First-principles data

[r2SCAN] AlCo (No. 221), C at a vacancy trap on the Al sublattice, C with 4 Co and 1 Al neighbors (remark: run without spin, though r2SCAN would give the crystal moments): shortest C-Co distance = 1.89 Å, shortest C-Al distance = 2.06 Å, distance of C from the nearest ideal Al site (a vacated one) = 0.97 Å
[RPBE] Co (Fm-3m), C migration by the interstitial mechanism, ferromagnetic, at the highest saddle for diffusion in three dimensions, C next to 6 Co: shortest C-Co distance = 1.72 Å, distance of C from the nearest ideal Co site = 1.26 Å, length of C's hop = 2.51 Å